With HSE06 ΔSCF on r2SCAN geometries, we obtain for an O atom (neighbours Ga at 1.85 Å (which has 4 O), Ga at 1.87 Å (3 O), Zn at 2.03 Å (4 O); 2.32 Å from the defect) at an O vacancy holding one H (charge -1; as H on metal; the missing O was bonded to 1 In, 1 Ga and 2 Zn; nearest metals Zn at 1.9 Å, Zn at 2.1 Å, In at 2.7 Å, Ga at 2.7 Å and Zn at 3.1 Å) in InGaZnO4 in the amorphous phase (remark: not checked against measurements; a learned potential made the glass; metals trap two of the electrons, and in HSE06 such forms are almost never as stable as charge +1; without the cell's charged background, about 0.2 eV higher per unit of positive charge) a XPS chemical shift ΔEb of the O 1s level relative to its mean in the defect-free film of -0.24 eV. With PBEsol ΔSCF on r2SCAN geometries, we obtain for As on Si's site next to interstitial O in α-quartz SiO2 [P3221] (charge -1, atom: O with 1 Si at 1.70 Å and 1 As at 1.79 Å, part of the defect) (remark: such values missed their lab check) an O 1s core-level shift relative to the perfect crystal of -2.40 eV. Calculations on Si on Hf's site next to interstitial H in monoclinic HfO2 [P21/c] (charge +1, atom: O with 1 H at 0.99 Å, 3 Hf at 2.18 to 2.31 Å and 1 O at 2.69 Å, 1.0 Å from the defect) with HSE06 ΔSCF on r2SCAN geometries (remark: such values missed their lab check) yield an O 1s binding energy shift with respect to the corresponding site in the pristine bulk of 1.51 eV and an O 1s core-level binding energy shift relative to the average over O sites in the perfect crystal of 1.77 eV.